## InAl₇As₈ (Pmm2), neutral As-site vacancy (VAs) (site 5 of 6), 32 atoms/cell
hybrid DFT (HSE06) results
computed gap between filled and empty levels: 0.000 eV
largest spin moment on one atom: 0.054 μB

## USeO₅ (P2₁/m), P substitutional on O (PO) (site 1 of 3), 1 out of 20
LDA+U results
computed gap between filled and empty levels: 0.371 eV

## Hf₄S₅Te₃ (Pm)
TM results
computed gap between filled and empty levels: 0.000 eV

## skippenite (Bi₂Se₂Te), Si substitutional on Se (SiSe), 1 out of 14
rVV10 results
computed gap between filled and empty levels: 0.079 eV

## Al₅NAs₃Sb (Cm), Te substitutional on As (TeAs) (site 1 of 3), 1 out of 18
BEEF-vdW results
computed gap between filled and empty levels: 0.000 eV

## RuTlF₆ (R3̄), Co substitutional on Ru (CoRu), 1 out of 4
hybrid DFT (HSE06) results
computed gap between filled and empty levels: 0.808 eV
net spin moment of the cell: 11 μB
largest spin moment on one atom: 1.894 μB

## beta′-MoO3 (P21/c), Mn substituting for Mo (4-fold site), 1 in 8
hybrid DFT (HSE06) results
computed gap between filled and empty levels: 1.864 eV
net spin moment of the cell: 1 μB
largest spin moment on one atom: 1.477 μB

## BaSr₂Sc₂O₆ (I4/mmm), Bi substitutional on Sr (BiSr), 1 out of 6
HISS results
computed gap between filled and empty levels: 0.000 eV

## Tl₂SnTe₅ (Fmmm)
DFT (r2SCAN) results
computed gap between filled and empty levels: 0.137 eV

## Sr₃Cu₂Zn₂Sb₄ (P3̄m1), Mg substitutional on Cu (MgCu), 1 out of 8
hybrid DFT (HSE06) results
computed gap between filled and empty levels: 0.000 eV

## SnGe₅ (P6₃mc), Al substitutional on Ge (AlGe) (site 3 of 5), 1 out of 40
DFT (PBEsol) results
computed gap between filled and empty levels: 0.000 eV

## CsAuTe₂Se (C2/c), Pd substitutional on Au (PdAu), 1 out of 6
DFT (PBEsol) results
computed gap between filled and empty levels: 0.000 eV

## CdZnSiGeAs₄ (I4̄), Bi substitutional on Ge (BiGe), 1 out of 5
DFT-LDA results
computed gap between filled and empty levels: 0.000 eV

## Hf2ZrSnSe8 (P3m1), As substituting for Se (site 3 of 8), 1 in 24
HSE06+D3(BJ) results
computed gap between filled and empty levels: 0.000 eV

## Sc₆WSb₂ (P31m), Zr substitutional on Sc (ZrSc) (11-fold site), 1 out of 18
hybrid DFT (HSE06) results
computed gap between filled and empty levels: 0.000 eV

## open-framework Si (Si24), substitutional Rh dopant (RhSi) (site 3 of 3), 1 out of 36
DD-RSH-CAM results
remark: doubtful: the run may have ended in a false, metastable or unconverged electronic or spin state
computed gap between filled and empty levels: 0.000 eV
net spin moment of the cell: 0.500 μB
largest spin moment on one atom: 0.078 μB

## GaAlB₂N₄ (P3m1), Pb substitutional on Ga (PbGa) (site 2 of 2), x_Pb = 12.5%
PBE0 results
computed gap between filled and empty levels: 1.904 eV
net spin moment of the cell: 1 μB
largest spin moment on one atom: 0.290 μB

## Mo₄S₂SeTe₅ (P3m1)
TPSS results
computed gap between filled and empty levels: 0.000 eV

## GeSb₄Se₄ (P3̄m1)
vdW-DF3-opt1 results
computed gap between filled and empty levels: 0.000 eV

## Ge₇Si₅ (Pm), neutral Ge-site vacancy (VGe) (site 5 of 7), 24 atoms/cell
hybrid DFT (HSE06) results
computed gap between filled and empty levels: 0.000 eV

## In4Ga4Se5Te3 (Pm), Sb substituting for Te (site 3 of 3), 1 in 6
rVV10 results
computed gap between filled and empty levels: 0.000 eV

## In₂GaN₃ (C222₁), C substitutional on N (CN) (next to 1 Ga and 3 In), 1 out of 12
DFT-LDA results
computed gap between filled and empty levels: 0.000 eV

## Hf3TiO8 (Pm), Nb substituting for Hf (site 3 of 3), 1 in 12
PBE0 results
computed gap between filled and empty levels: 2.570 eV
net spin moment of the cell: 1 μB
largest spin moment on one atom: 0.692 μB

## W2Mo2S3Te5 (P3m1), Cl substituting for S (site 3 of 3), 1 in 12
DFT (r2SCAN) results
computed gap between filled and empty levels: 0.000 eV

## Ti₃Pt₃GeSi₂ (Imm2), vanadium substitutional on Ti (site 1 of 2), 1 out of 12
hybrid DFT (HSE06) results
computed gap between filled and empty levels: 0.962 eV
net spin moment of the cell: 1 μB
largest spin moment on one atom: 1.403 μB

## wurtzite-stannite Ag₂HgSnSe₄, Pb substitutional on Sn (PbSn), 1 out of 4
DFT-LDA results
computed gap between filled and empty levels: 0.024 eV

## kesterite Cu₂ZnGeTe₄, Ta substitutional on Zn (TaZn), 1 out of 4
r2SCAN+rVV10 results
computed gap between filled and empty levels: 0.000 eV

## filled skutterudite ThRu₄P₁₂
optB86b-vdW results
computed gap between filled and empty levels: 0.088 eV

## HfZr₂SnSe₈ (P3̄m1), Nb substitutional on Hf (NbHf), 1 out of 4
optB88-vdW results
computed gap between filled and empty levels: 0.000 eV

## Cu₂HgSiS₄ (Pmn2₁), vanadium substitutional on Si, 1 out of 4
DFT (r2SCAN) results
computed gap between filled and empty levels: 0.290 eV

## Hg₂ZnSe₃ (P3m1), P substitutional on Se (PSe) (next to 4 Hg), 1 out of 12
SG4 results
computed gap between filled and empty levels: 0.000 eV

## InGeTe (R3̄m), Pb substitutional on In (PbIn), 1 out of 8
HSE06+D3(BJ) results
computed gap between filled and empty levels: 0.000 eV